Q: What does HSE06 (partly with r²SCAN force constants) + T-matrix and Boltzmann transport give for Ni<sub>Si</sub> in 4H-silicon carbide (4H structure, defect on Si_h with net charge -1 and 3 unpaired electrons, carrier scattering not included, 1e20 defects per cm³, mean over crystal directions) (remark: the same calculation in r2SCAN missed its lab check on dopants that give free carriers; the defect's scattering is probably a little low; leaves out scattering by the defect's spin or reorientation; from a small supercell, whose images affect the defect strongly)?
A: The k<sub>L</sub> (T = 300 K, boundary scattering length 20 nm) is 25.8 W m-1 K-1, the k<sub>L</sub> (T = 300 K, boundary scattering length 100 nm) is 55.9 W m-1 K-1 and the k<sub>L</sub> (T = 300 K, boundary scattering length 1000 nm) is 108 W m-1 K-1.